Computed values

compound; symmetry; system; functional; remark; result
methylated amorphous SiO2 (a model of SiOCH), with 2.8 Si-CH3 and 1.4 OH per nm², carrying the product of O-H* + Ru(dmbd)(CO)3 → O-Ru(CO)3(dmbd·H)*; -; reaction Ru(CO)3(dmbd·H)* + H2 → RuH(CO)3(dmbd·H)* + H* (with that H on an atom that held the fragment), 1.45 nm² periodic slab, gas held at 10 Pa; transition-state theory on rev-vdW-DF2//r2SCAN+rVV10; "not checked against measurements; one patch of a glass that a learned potential made; the slab may have a lower form; with estimated vibrations"; log10 k_fwd (k_fwd in s⁻¹, adsorbed reactant) at 250 °C -0.2
SeOCl⁻ formation by electron attachment to gas-phase SeOCl2 with loss of a neutral chlorine atom; -; -; PBE0-D3(BJ)//ωB97X-D3(BJ); "not checked against measurements; a ground state's spin is unsure"; thermochemical reaction threshold ΔE(0 K) 0.17 eV
amorphous In-Ga oxide (In:Ga = 3:1); -; In atom (bonded to 6 O at 2.16 to 2.29 Å), defect-free, quenched sample 3; r²SCAN; "such values missed their lab check, which had only other elements; a learned potential made the glass"; "indium-115 quadrupolar coupling C_Q 207 MHz; electric field gradient asymmetry parameter 0.33"
a shorted capacitor of wurtzite Al0.67Sc0.33N (0001) between Al(001) electrodes; -; 8 cation planes thick, ordered alloy with zigzag chains of the rarer cation, fcc Al strained to fit the film, abrupt single-domain model; PBEsol on r2SCAN+rVV10 geometries; "the same calculation in HSE06 missed its lab check; an electrode reconstructed"; "electron Schottky barrier height with polarization pointing away from the interface 0.38 eV; electron injection barrier at the electrode to which the polarization points 0.93 eV; hole SBH at the interface on the tail side of the polarization vector 2.50 eV; hole injection barrier at the electrode to which the polarization points 1.95 eV"
Ge; Fd-3m; ordered alloy with Ti on 1 of 16 Ge sites, neutral Ge15Ti cell of symmetry F-43m, in tension along [111], other stresses relaxed; GGA-PBEsol; -; "true stress at 1% tensile strain 0.95 GPa; true stress at 2.5% tensile strain 2.42 GPa; true stress at 5% tensile strain 4.75 GPa; true stress at 7.5% tensile strain 6.87 GPa; true stress at 10% tensile strain 8.60 GPa; true stress at 12.5% tensile strain 9.85 GPa"
SiFI3 surface species on an MoSi2(112) slab (tetragonal, Si-terminated); -; -; RPBE//rev-vdW-DF2; "the same calculation in rev-vdW-DF2 missed its lab check; an adsorbate has partly split"; "E_ads (negative if bound) -0.64 eV; reaction energy of formation from gaseous HF, SiH4, HI and H2 -3.45 eV"
a Si vacancy near the interface of SiO2 on Si0.75Ge0.25(001) strained to Si; -; 3.3 Å into the Si0.75Ge0.25 from interface 2, at a site bonded to 1 Ge + 3 Si; r²SCAN; "one site in one model; one charge is only metastable; the defect moves or rebonds away from this site; a nearby site is lower; a lower state of another sort isn't counted; the same calculation in HSE06 missed its lab check"; Et − Ev (0/-1), Si0.75Ge0.25 -0.32 eV
one Li atom on free-standing monolayer 1H-MoTe2 with O in place of one Te of the upper face; -; -; RPBE on r2SCAN+rVV10 geometries; the same calculation in r2SCAN+rVV10 missed its lab check; "E_bind at the most favourable binding site, free-atom reference, positive when bound 1.78 eV; penetration transition-state energy vs. free atom 0.86 eV; ΔE at the most stable site, relative to an adatom on the defect-free sheet -0.76 eV; saddle-point energy for permeation through the sheet, relative to an adatom on the pristine sheet 1.89 eV"
dissociation of adsorbed Al(CH3)3 into adsorbed Al(CH3)2 and CH3 on Al-terminated RuAl(100) with 22.3 preadsorbed Ru atoms per nm²; -; in-plane cell area 1.07 nm²; harmonic transition-state theory on rev-vdW-DF2; "this method missed its lab check on clean surfaces' barriers; the program warned about an electronic state; the layer is metastable; no saddle was found on the path; may be too fast, as any rise to the separated fragments isn't counted"; log10 of the reactive sticking probability at 300 °C 0.0
vacant O site near the interface of the HfO2/SiO2 stack on the (001) face of Si; -; 2.6 Å into the amorphous SiO2 from interface 3, the second interface of SiO2 with HfO2, at a site bonded to 1 Hf + 1 Si; HSE; "one site in one model; this method missed its lab check"; "energy of the +2/0 charge transition level above the valence-band maximum of silicon 0.34 eV; depth of the (+2/0) transition level below the Si conduction band edge 0.79 eV; E(+2/0) − EV, with EV of amorphous HfO2 3.56 eV; EC − Et (+2/0, a-HfO2) 2.00 eV; E(+2/0) − EV, with EV of amorphous SiO2 4.16 eV; EC − Et (+2/0, a-SiO2) 3.31 eV"
clean Cu(100); -; ordered monolayer of the phosphonic acid C6H7O3P (R-PO(OH)2 → RPO3* + H2, R = phenyl), 4.51 molecules/nm², 2 per cell; r2SCAN+rVV10 on rev-vdW-DF2 geometries; not checked against measurements; "reaction energy per molecule relative to the uncoated surface and gas-phase molecules (negative = favorable) -1.79 eV; bare-surface work function Φ0 4.65 eV"
the aqueous oxidation of the Ge-Si bond of GeH(GeH3)(SiH3)-SiH3 (a cluster model of SiGe) by HO2⁻; -; 3 further explicit waters, etchant at 1 mol/L, multistep oxidation; ωB97M-V/SMD//B3LYP-D4; this method missed its lab check; "electronic energy of the pre-reaction complex with respect to the separated reactants -26.7 kJ/mol; electronic energy of TS1 (Si–O bond formation) relative to the isolated reactants -27.5 kJ/mol; electronic energy of the first intermediate relative to the separated reactants (with the bond whole) -45.0 kJ/mol; electronic energy of the second intermediate relative to the separated reactants (with the bond broken and nothing in its place) -56.2 kJ/mol; electronic energy of the third transition state relative to the separated reactants (Ge-O forms and O-O breaks) -14.8 kJ/mol; electronic energy of the post-reactive complex measured from the reactants at infinite separation -469.7 kJ/mol"